DFT results

Compound  Space group  Case  Functional  Remark  Result
low-density a-InGaZnO<sub>4</sub> (ρ = 5.24 g/cm³)  -  O atom (bonded to 2 Ga and 1 Zn; 3.38 Å from the defect) at interstitial H (charge -1; as H on metal; nearest metals In at 1.7 Å, Ga at 3.1 Å, Ga at 3.5 Å, Zn at 3.7 Å and Ga at 3.7 Å)  HSE06 on r²SCAN geometries  such values missed their lab check; a learned potential made the glass; usually not the lowest form at this charge  C_Q (e²qQ/h) of ¹⁷O 4.72 MHz
slab model of the monoclinic HfO<sub>2</sub> (-111) surface (P21/c, free-standing, 6 cation layers)  -  bare, doped with 1 Al for Hf and 1 F for O per 44 Å² cell, dopants in the middle layers  PBEsol on r²SCAN+rVV10 geometries  not checked against measurements  solution energy (taking up corundum and HF and giving off monoclinic HfO2 and H2O) 0.534 eV per Al; magnitude of the doping-induced change in the vacuum-level step 0.06 eV
bare TiN(100) surface  -  reaction [C5H4N]* + Ru(PhEt)(Et-chd) → [C5H4N]Ru(PhEt)* + Et-chd (Ru(PhEt)(Et-chd) = (1-ethyl-1,4-cyclohexadiene)(ethylbenzene)ruthenium) at a full inhibitor layer of pyridine (bound by pyridine → C5H4N* + ½ H2; 4.5 per nm²), less one molecule per cell,, 1.78 nm² cell, gas at 10 Pa  transition-state theory on optB88-vdW//r²SCAN+rVV10  not checked against measurements; from a constrained structure, not a true saddle; its electronic state is in doubt; the final products' energy is unknown; with estimated vibrations  log10 of the site-normalised net rate (s⁻¹) at 150 °C, parallel reactions not considered -54.0; log10 of the site-normalised net rate (s⁻¹) at 250 °C, parallel reactions not considered -43.9; log10 of the site-normalised net rate (s⁻¹) at 350 °C, parallel reactions not considered -37.1
wurtzite AlN with Mg on 16.7% of the cation sites and Hf on 16.7% of the cation sites  -  (0001) film at -2% biaxial strain, one quasi-random Al32Mg8Hf8N48 cell, single domain  r2SCAN  not checked against measurements  elastic constant C<sub>11</sub> 333 GPa; elastic constant C<sub>12</sub> 154 GPa; elastic constant C<sub>13</sub> 121 GPa; elastic constant C<sub>33</sub> 286 GPa; elastic constant C<sub>44</sub> 88 GPa
Si0.5Ge0.5(100), with OH on each dimer's Si and H on its Ge, on alternate sides of the row  -  band of the bend of GeH bonded to two Ge and Si (mixed with the bend of GeH bonded to Ge and two Si; 2 modes per cell), 1.2 nm² cell  r²SCAN+rVV10  not checked against measurements; this method's intensities are noisy on Si and Ge, and weak ones by twofold or more; one random arrangement of the alloy  IR intensity per cell with the field normal to the surface 0.0 km/mol
Si(001)-2×1 with H termination  -  reaction GaCH3(g) + H* → GaH(CH3)* (insertion in a surface bond) at a surface Si atom, 2.36 nm² cell  transition-state theory on HSE06-D3(BJ)//r²SCAN+rVV10 with a ωB97M-V cluster correction  not checked against measurements  log10 surface reaction rate constant (s⁻¹, from the adsorbed state, 800 °C) 7.4; log10 surface reaction rate constant (s⁻¹, from the adsorbed state, 1000 °C) 8.0
F-loss channel forming WF<sub>2</sub>(OH)⁻ in DEA to gaseous WF<sub>3</sub>(OH)  -  -  ωB97M-V//ωB97X-D3(BJ)  not checked against measurements  thermochemical threshold E<sub>th</sub>(0 K) 4.48 eV
amorphous In-Ga-O with In:Ga = 2:1  -  O atom (neighbours Ga at 1.87 Å (which has 4 O), Ga at 1.88 Å (4 O), In at 2.15 Å (5 O); 1.97 Å from the defect) at an O vacancy (charge 0; the missing O was bonded to 3 In and 1 Ga; nearest metals In at 1.7 Å, In at 2.0 Å, Ga at 2.2 Å, In at 2.7 Å and Ga at 3.3 Å)  LAK ΔSCF on r²SCAN geometries  not checked against measurements; a learned potential made the glass; includes a lasting rearrangement of the glass  oxygen 1s core-level binding energy minus its mean value in the film without defects 0.87 eV
Pca2_1 Hf<sub>0.5</sub>Zr<sub>0.5</sub>O<sub>2</sub>(001) ferroelectric capacitor with Si-terminated MoSi<sub>2</sub>(001) electrodes under short-circuit boundary conditions  -  8 cation planes thick, ordered alloy, tetragonal MoSi2 strained to fit the film, abrupt single-domain model, polarization counted from cubic fluorite, at the interface that the polarization points away from  r²SCAN+rVV10  not checked against measurements  film–electrode spacing, measured from the outermost cations to the first electrode plane 2.72 angstrom; intralayer buckling of the electrode's 1st layer 0.32 angstrom; net charge of the nearer electrode half by Bader partitioning, normalised to interface area 4.67 e/nm²; average Bader charge of the film's outermost O atoms -1.50 e; height of the film's outermost O atom relative to its last cation plane 1.74 angstrom
fluorite-type Ga<sub>2</sub>Au  -  averaged over orientations, single crystal with fully diffuse surfaces  PBEsol + a Boltzmann size-effect model  not checked against measurements; its bulk resistivity comes from a calculation that missed its lab check  thin-film resistivity at 295 K and 5 nm thickness 19.3 μΩ·cm; thin-film resistivity at 295 K and 10 nm thickness 14.5 μΩ·cm; thin-film resistivity at 295 K and 20 nm thickness 11.9 μΩ·cm; thin-film resistivity at 295 K and 50 nm thickness 10.4 μΩ·cm
bare Co(0001)  -  surface Co atom (bonded to 9 Co, and to C and W of the adsorbate; level with the adsorbate-free surface's top heavy atom; one of 2 alike) beside reacted W(CO)6 (split into C5O5W (on Co) and CO (on Co)), coverage 1.19 per nm²  PBEsol ΔSCF on r²SCAN+rVV10 geometries  its lab check passed, but had no case like this; its calibration, in a metal, may not carry over; other products may be lower; about the mean of a spin-split line  BE(Co 2p3/2) relative to the Fermi edge with single-line experimental calibration 778.36 eV
AlCl₃ adsorbate on a bare β-Si₃N₄(0001) slab  -  intact molecule, surface coverage 0.67 nm^-2  CCSD(T)-corrected RPA+rSE//r²SCAN+rVV10  not checked against measurements; counts from the monomer, though the vapour can be largely dimers; the surface is metastable, as it has a lower form; at best metastable, as a reacted form is lower in r2SCAN+rVV10  E<sub>ad</sub> (negative values indicate attraction to the surface) -4.12 eV
1L HfS<sub>2</sub> on 1L GaS with parallel alignment and AbbA-CaB stacking order  -  sites lettered from the bottom, anions in capitals, strained to a common lattice  HSE06 on r²SCAN+rVV10 geometries  not checked against measurements  calculated bandgap 1.65 eV
the gas-phase dissociation Mo(cod)(CO)3 → Mo(cod)(CO)2 + CO  -  cod: 1,5-cyclooctadiene  r²SCAN-D4//ωB97X-D3(BJ)  not checked against measurements  bond dissociation energy at 0 K 2.23 eV
alpha-quartz SiO<sub>2</sub>  P3<sub>2</sub>21, trigonal  As on the Si site next to P on the Si site, charge -1, spin 1/2, about C1 symmetry, nucleus: As with 3 O at 1.82 to 2.07 Å, part of the defect and with the most spin  PBEsol on HSE06 geometries  this charge is never the stable one; the isotropic part lacks core polarization; in a test radical the isotropic part was over 25% off the all-electron value  isotropic part of the ⁷⁵As hyperfine interaction -114 MHz; b(⁷⁵As) (anisotropic hf term, A∥ = a + 2b) 279 MHz
Pd_Mo defect 5.0 Å beneath the Si-terminated surface of tetragonal MoSi<sub>2</sub>(112)  -  -  rev-vdW-DF2  this method missed its lab check on pure metals  E<sub>sub</sub> (Pd replacing Mo, solid Pd and Mo as references) 1.63 eV
4H-SiC  -  Co on the C site, 4H polytype, quasi-cubic (k) C site, charge -1, Co relaxed off the site, like an interstitial beside a vacancy, no free-carrier scattering, 1e20 defects/cm³, averaged over directions  r²SCAN + T-matrix and Boltzmann transport  this method missed its lab check on dopants that give free carriers; the defect's scattering is probably a little low  lattice thermal conductivity at 300 K with defect scattering from force-constant changes only 171 W/m·K
amorphous Al<sub>2</sub>O<sub>3</sub> (7.2 OH/nm²) after the reaction Ru(dmbd)(CO)<sub>3</sub> → Ru(dmbd)(CO)<sub>2</sub>* + CO  -  reaction Ru(dmbd)(CO)2* + H2 → Ru(dmbd)(CO)2(H2) (which leaves the surface), 1.11 nm² cell, gas at 10 Pa  transition-state theory on rev-vdW-DF2//r²SCAN+rVV10  not checked against measurements; one patch of a glass that a learned potential made; the slab has a lower form  log10 of the site-normalised net rate (s⁻¹) at 150 °C, parallel reactions not considered -4.1; log10 of the site-normalised net rate (s⁻¹) at 250 °C, parallel reactions not considered -2.5; log10 of the site-normalised net rate (s⁻¹) at 350 °C, parallel reactions not considered -1.4; log10 of the site-normalised net rate (s⁻¹) at 450 °C, parallel reactions not considered -0.6
gas-phase ligand exchange Ni(EtCp)2 + AlH3 → NiH(EtCp) + AlH2(EtCp)  -  -  transition-state theory with Eckart tunneling on ωB97M-V//ωB97X-D3(BJ)  not checked against measurements; in ωB97M-V at 300 °C it's limited by the products' separation, so only an upper bound; overstated, as the saddle lies below the reactants  log10 k<sub>HPL</sub> at 100 °C (k in cm³/molecule/s) -18.0; log10 k<sub>HPL</sub> at 200 °C (k in cm³/molecule/s) -15.5; log10 k<sub>HPL</sub> at 300 °C (k in cm³/molecule/s) -14.1; log10 k<sub>HPL</sub> at 400 °C (k in cm³/molecule/s) -13.8
CH<sub>3</sub>CH<sub>2</sub>CH<sub>2</sub>* → CH<sub>3</sub>CHCH<sub>2</sub>* + H* on Al/Ir-terminated IrAl(110)  -  -  r²SCAN+rVV10//rev-vdW-DF2  the same calculation in rev-vdW-DF2 missed its lab check  activation energy from the adsorbed reactant 0.52 eV
Zn(C<sub>2</sub>H<sub>5</sub>)(acac)/Ir(111) adsorption system  -  acac: acetylacetonate  detailed balance with unit sticking on r²SCAN+rVV10//rev-vdW-DF2  the same calculation in rev-vdW-DF2 missed its lab check on binding energies  log10 k<sub>des</sub>(200 °C) in s⁻¹ -14.2; log10 k<sub>des</sub>(300 °C) in s⁻¹ -8.2; log10 k<sub>des</sub>(400 °C) in s⁻¹ -3.9
Si–Cl bond cleavage in SiH<sub>3</sub>-Cl by H2O in aqueous solution  -  3 further explicit waters, in pure water, associative path  LC-ωPBE-D3(BJ)/SMD//B3LYP-D4  this method missed its lab check; the change with temperature is unreliable  log₁₀(k<sub>TST</sub>/s⁻¹) per bond (pure H₂O, 80 °C) 8.5; log₁₀(k<sub>TST</sub>/s⁻¹) per bond (pure H₂O, 160 °C) 8.0
amorphous In-Ga-Zn oxide (In:Ga:Zn = 2:1:2)  -  O atom (bonded to 3 In at 2.03 to 2.36 Å), defect-free, quenched sample 4  r2SCAN  such values missed their lab check; a learned potential made the glass  C_Q (e²qQ/h) of ¹⁷O 5.00 MHz; EFG tensor asymmetry 0.49
*AlH(CH<sub>3</sub>)<sub>2</sub> + *ScI<sub>3</sub> → *AlH(CH<sub>3</sub>)<sub>2</sub>I + *ScI<sub>2</sub> on the mixed Al/Sc-terminated Al<sub>3</sub>Sc(111) surface  -  -  harmonic transition-state theory on optB88-vdW//rev-vdW-DF2  the same calculation in rev-vdW-DF2 missed its lab check on barriers; the saddle is only one stage's, and another may be higher; DFT didn't follow the whole path  log10 of the forward rate constant in s⁻¹ at 200 °C, per site at unit coverages 3.4; log10 of the forward rate constant in s⁻¹ at 300 °C, per site at unit coverages 5.2; log10 of the forward rate constant in s⁻¹ at 400 °C, per site at unit coverages 6.4; log10 of the reverse rate coefficient in s⁻¹ per surface site at 300 °C, for unit coverages of the reacting species 13.1